crystal	space group	system	functional	remark	result
ZrHfO₄	Pc	complex formed by a nitrogen dopant on an oxygen site and an oxygen vacancy, ordered phase of the alloy, minimum-energy defect configuration at each q	HSE06 hybrid DFT	the supercell may bias an open shell's anisotropy; not checked against measurements	minimum principal component of the elastic dipole tensor for q = 0 (positive = expansive) -3.7 eV; intermediate eigenvalue of the elastic dipole tensor in charge state 0 (positive for lattice expansion) 0.9 eV; largest eigenvalue of the defect force-dipole tensor at charge 0 (positive when the defect expands the lattice) 4.1 eV
amorphous oxide of In and Zn in the atomic ratio 1:3	-	O atom (bonded to 1 In and 3 Zn; 3.09 Å from the defect) at an O vacancy holding one H (charge +1; as H on metal; the missing O was bonded to 4 Zn; nearest metals Zn at 1.7 Å, Zn at 2.0 Å, Zn at 2.4 Å, Zn at 2.6 Å and Zn at 3.4 Å)	HSE06 on r2SCAN geometries	such values missed their lab check; a learned potential made the glass; includes a lasting rearrangement of the glass	nuclear quadrupole coupling constant C_Q of ¹⁷O -2.38 MHz
isolated Co adatom at the B-type step (triangular microfacet) on Pt(111)	-	-	DFT (PBEsol)	the same calculation in r2SCAN+rVV10 missed its lab check on metal adatoms	adsorption energy at the step foot, relative to the free atom (negative = bound) -5.121 eV
polar orthorhombic (Pca21) HfO2 with Sc on 6.25% of the cation sites and Ta on 6.25% of the cation sites	-	stress-free, one quasi-random Hf28Sc2Ta2O64 cell, uniform polarization reversal with the polar and spacer layers swapping roles	r2SCAN+rVV10	not checked against measurements	barrier height for polarization switching 83.0 meV per formula unit; ΔE(reversed − initial), same dopant site occupancy 1.0 meV per formula unit; spontaneous polarization P_s (half the switched charge along c) 54.3 μC/cm²
single Rh_Si defect 0.5 Å beneath the Si-terminated t-MoSi₂(112) surface	-	-	BEEF-vdW on rescaled rev-vdW-DF2 geometries	the same calculation in rev-vdW-DF2 missed its lab check on pure metals; metastable, as a structure with a displaced host atom lies lower	Rh_Si defect formation energy with chemical potentials from solid Rh and solid Si 0.01 eV; energy of the impurity at this site relative to the same kind of site 4.4 Å deep (negative means more stable here) -2.36 eV
gas-phase dissociation GeH3(iPr) → GeH2(iPr) + H	-	-	r2SCAN-D4//ωB97X-D3(BJ)	not checked against measurements	dissociation energy at 0 K 3.47 eV
amorphous Ga-Zn oxide (Ga:Zn = 1:1)	-	Zn atom (bonded to 4 O at 1.92 to 2.16 Å), defect-free, quenched sample 1	r2SCAN meta-GGA	such values missed their lab check; a learned potential made the glass	⁶⁷Zn quadrupole coupling constant (C_Q) 26.1 MHz; asymmetry parameter η of the electric field gradient tensor 0.43
the gas-phase dissociative electron attachment e⁻ + HfF2 → HfF⁻ + F	-	-	PBE0-D3(BJ)//ωB97X-D3(BJ)	not checked against measurements; the spin-orbit correction may lower a closed shell slightly too much	thermodynamic threshold (T = 0 K) 6.36 eV
bare Cu(111) surface versus a methylated amorphous SiO₂ surface used to model SiOCH, with 2.8 Si-CH₃ and 1.4 OH per nm²	-	initial uptake of tricarbonyl(2,3-dimethylbutadiene)ruthenium after the inhibitor acetic acid (100 Pa; a layer with a one-molecule gap in each cell wherever it stays, which leaves SiOCH with none), gas-phase precursor at a pressure of 10 Pa	transition-state theory on r2SCAN+rVV10 (no better than guessing on published processes)	this method missed its lab check on sticking probabilities; first steps on ideal surfaces, not a film's selectivity; one patch of a glass that a learned potential made; the limits are for a further step that takes 1 s or no time; the slab may have a lower form; this approach missed its lab check on selectivity; uptake on Cu(111) is rough; uptake on SiOCH may be too low	log10 uptake-rate ratio, Cu(111) over SiOCH, at 250 °C (lower bound) -10.8; log10 uptake-rate ratio, Cu(111) over SiOCH, at 350 °C (lower bound) -9.2; upper end of the range of log10(rate on Cu(111) / rate on SiOCH) for uptake at 250 °C -9.1; upper end of the range of log10(rate on Cu(111) / rate on SiOCH) for uptake at 350 °C -6.5
Lu2Pd2In	P4/mbm	r2SCAN structure	HSE06 + Boltzmann transport with a constant mean free path	the same calculation in r2SCAN missed its lab check	Hall carrier density at 295 K from the absolute value of the average Hall coefficient 1.31 ×10²² cm⁻³; 295 K Hall mobility per nm of MFP 2.02 cm²/Vs
α-In₂Se₃-type In₂S₃ bilayer with AbBcA BaCcB stacking and the fourfold-coordinated cations of both layers away from the interface	-	stacking read from the bottom up, capitals denote anions, perpendicular displacement field D/ε0, positive from bottom to top, ions clamped, steps taken as upper minus lower vacuum with the bare field's potential drop subtracted	r2SCAN+rVV10	not checked against measurements	potential step under an external out-of-plane electric field of -2 V/nm -3094.8 mV; potential step under an external out-of-plane electric field of -1 V/nm -1549.0 mV; potential step under an external out-of-plane electric field of -0.4 V/nm -621.7 mV; potential step under an external out-of-plane electric field of 0 V/nm -3.6 mV; potential step under an external out-of-plane electric field of 0.4 V/nm 614.4 mV; potential step under an external out-of-plane electric field of 1 V/nm 1541.9 mV
zinc-blende GaP	F-43m	Tc on Ga's site, net spin 1 μB at charge +1 and 0 μB at charge 0	DD-r2SCAN	-	configuration coordinate displacement ΔQ for the +1/0 transition 0.98 amu^½ Å; largest single-atom relaxation between charge states +1 and 0 0.03 Å
F_O in a-InGaZnO₄ (cooling rate 3 K/ps)	-	O site with d(O–Ga) = 1.88 Å, d(O–Zn) = 2.02, 2.10 Å and d(O–In) = 2.29 Å in the defect-free cell, ε_F at CBM, μ = ½E(F₂) and ½E(O₂)	HISS	a learned potential made the glass; not checked against measurements; one site in one model; the ion has left its site, so it's more like an interstitial near a neutral vacancy	E^f (q = -1) 0.25 eV
BOC(CF₃)(CHC(CF₃)(O))* → hfac* + B* on the Rh(211) surface	-	hfac: hexafluoroacetylacetonate	rev-vdW-DF2	not checked against measurements	energy change of the surface reaction, each species adsorbed on its own 0.57 eV
gas-phase ligand-exchange reaction Ga(CH₃)₃ + SiH(CH₃)₃ → GaH(CH₃)₂ + Si(CH₃)₄	-	-	ωB97M-V//ωB97X-D3(BJ)	not checked against measurements	ΔH_r(T = 298 K) -15.4 kJ/mol; ΔG_rxn (100 °C, 1 bar) -9.9 kJ/mol; ΔG_rxn (200 °C, 1 bar) -9.0 kJ/mol; ΔG_rxn (300 °C, 1 bar) -8.2 kJ/mol; ΔG_rxn (400 °C, 1 bar) -7.4 kJ/mol
zinc blende ZnO with Li on 25% of the cation sites and Sc on 25% of the cation sites	-	stress-free, one quasi-random Zn24Li12Sc12O48 cell	HSE06 on r2SCAN+rVV10 geometries	not checked against measurements	total energy difference with respect to the wurtzite phase 61.3 meV per formula unit
monoclinic (P21/c) ZrO2 with uncompensated vacancies on 6.25% of the O sites	-	stress-free, Zr32O60 cell	DFT (PBEsol)	not checked against measurements	ΔE vs. Pca2_1 -37.3 meV per formula unit
P21/c-phase ZrO₂ doped with germanium (3.12% of cations) and containing uncompensated oxygen vacancies (1.56% of oxygen sites)	-	zero external stress, random alloy modelled by one Zr₃₁GeO₆₃ SQS	DFT (PBEsol)	not checked against measurements	mean static dielectric constant at fixed strain 20.7; mean optical dielectric constant 5.36; lowest principal low-frequency permittivity at constant strain, electronic plus ionic 17.4; ε_2^S (static, ε_1^S ≤ ε_2^S ≤ ε_3^S, principal values) 21.6; ε_max^S (static, largest principal value) 23.2
monoclinic HfO₂	-	silver dopant on a hafnium site	DD-RSH-CAM	-	Ag–O nearest-neighbour bond length for charge +1 1.94 Å; Δr(Ag) from the lattice site, q = +1 0.29 Å; Ag–O nearest-neighbour bond length for charge 0 1.95 Å; Δr(Ag) from the lattice site, q = 0 0.30 Å; Ag–O nearest-neighbour bond length for charge -1 1.92 Å; Δr(Ag) from the lattice site, q = -1 0.74 Å
Mn dopant on the Al sublattice at the (101̄0)-plane 180° domain wall in wurtzite AlN	-	IDB* (zigzag) domain wall, total defect charge q = -1, one per 93 Å² of wall area	r2SCAN+rVV10	not checked against measurements; uncorrected for its images' field, which can attract the wall	defect binding energy at the domain wall, where positive values favor binding 0.040 eV; magnitude of the defect energy difference between the two domains 0.000 eV
Cl at the Σ11 (113)[1-10] symmetric tilt grain boundary in fcc Ir	-	substituting for Ir 0.9 Å from the boundary plane, one solute atom per 0.86 nm²	r2SCAN meta-GGA	this method missed its lab check	solute segregation energy, referenced to a substitutional site in bulk Ir (negative values favour segregation) -1.23 eV
methylated amorphous SiO2 (a model of SiOCH), with 2.8 Si-CH3 and 1.4 OH per nm²	-	reaction O-H* + HfCpCl3 → O-Hf(C5H5)Cl2* + HCl (HfCpCl3 = trichloro(cyclopentadienyl)hafnium), 1.45 nm² cell	optB88-vdW//r2SCAN+rVV10	not checked against measurements; one patch of a glass that a learned potential made; the slab may have a lower form	reaction energy before product desorption, relative to the separated reactants -0.80 eV; energy of the separated products relative to the separated reactants -0.41 eV; energy required to desorb the gaseous product 0.39 eV
RuScGe	P6̄2m	structure optimized with r2SCAN	DFT (PBEsol)	-	Sharvin conductance per unit area through the (0001) plane 0.554 ×10¹⁵ S/m²; Sharvin conductance per unit area through the (101̄0) plane 0.0576 ×10¹⁵ S/m²; Sharvin conductance per unit area through the (112̄0) plane 0.0585 ×10¹⁵ S/m²; Sharvin conductance per unit area through the (101̄1) plane 0.481 ×10¹⁵ S/m²
the gas-phase dissociative ionization e⁻ + Rh(C2H4) → Rh⁺ + C2H4 + 2 e⁻	-	-	PBE0-D3(BJ)//ωB97X-D3(BJ)	not checked against measurements; an atom's spin-orbit lowering may be too small	thermodynamic threshold (T = 0 K) 9.32 eV
amorphous oxide of Ga and Zn in the atomic ratio 1:5	-	O atom (bonded to 4 Zn; 3.26 Å from the defect) at an O vacancy (charge +2; the missing O was bonded to 1 Ga and 3 Zn; nearest metals Zn at 2.3 Å, Zn at 2.4 Å, Ga at 2.7 Å, Zn at 2.7 Å and Zn at 3.2 Å)	LAK on r2SCAN geometries	such values missed their lab check; a learned potential made the glass	nuclear quadrupole coupling constant C_Q of ¹⁷O -1.67 MHz
Ga₂O₃ in the amorphous state	-	Ga atom (bonded to 5 O; 3.81 Å from the defect) at an O vacancy holding one H (charge -1; as H on metal; the missing O was bonded to 3 Ga; nearest metals Ga at 1.7 Å, Ga at 1.9 Å, Ga at 2.3 Å, Ga at 3.4 Å and Ga at 3.6 Å)	LAK on r2SCAN geometries	such values missed their lab check; a learned potential made the glass; metals trap two of the electrons, and in HSE06 such forms are almost never as stable as charge +1	NQCC C_Q for Ga-71 12.4 MHz
reaction 5 Al(CH3CH(CH2)CH3)3(g) + TiCpCl3(g) → Al3Ti(s) + AlCp(g) + AlCl3(g) + 15 CH3C(CH2)CH3(g) + 15/2 H2(g)	-	-	ωB97M(2) with measured sublimation enthalpies and rev-vdW-DF2's formation energy of the solid	the same calculation in ωB97M-V missed its lab check	ΔH(298 K) of reaction 10.63 eV
Ru	P6₃/mmc	slip by 1/3[-12-10] on (10-10), ε_xx = ε_yy = −2%, with x and y in the plane	LDA on r2SCAN geometries	not checked against measurements	unstable stacking energy, atoms relaxed laterally as well as along the fault normal 1130 mJ/m²
gas-phase dissociative ionization e⁻ + MoOCl(NEt2) → MoCl(NEt2)⁺ (rearranged) + O + 2 e⁻	-	-	B2GP-PLYP-D3(BJ)//ωB97X-D3(BJ)	not checked against measurements; a ground state's spin is unsure	thermodynamic threshold (T = 0 K) 13.37 eV
Al	Fm3̄m	cleavage through a sheet of interstitial H in the (111) plane, 4.84 H atoms/nm² (1 per 3 primitive surface cells), charge-neutral supercell, cleaved between atomic layers 2.30 Å apart	r2SCAN meta-GGA	not checked against measurements	change in unrelaxed cleavage energy per H atom with respect to the pristine crystal -0.52 eV; ideal cleavage strength (rigid separation) 10.6 GPa; relative change in peak traction with respect to the pure crystal -23.0 %
a 6-atom Pt cluster on bare AlN(10-10)	-	lowest form found, unreacted with the surface	DFT (PBEsol)	the same calculation in r2SCAN+rVV10 missed its lab check; a larger cell may hold a lower, longer shape	cluster binding energy per atom vs. separated adatoms on the surface (positive = bound) 0.98 eV; binding energy of one atom to the rest of the adsorbed cluster, relative to an isolated adatom (positive if bound) 1.61 eV; energy per atom above the bulk-metal reference 0.96 eV; E_4 + E_2 − E_N (adsorbed clusters, N the total number of atoms) 2.23 eV; E_3 + E_3 − E_N (adsorbed clusters, N the total number of atoms) 2.48 eV
Pt₄BaGe₁₂	Im3̄	structure optimized with r2SCAN	HSE06 + Boltzmann transport with a constant mean free path	the same calculation in r2SCAN missed its lab check	Hall carrier density at 295 K from the absolute value of the average Hall coefficient 1.04 ×10²² cm⁻³; 295 K Hall mobility per nm of MFP 3.05 cm²/Vs